r²SCAN+rVV10 predicts that InSbS₂(01-12) (R-3m) has a work function of 4.45 eV. r²SCAN predicts that MgCu2-type SrAl₂(311) (Fd-3m) has a work function of 3.04 eV.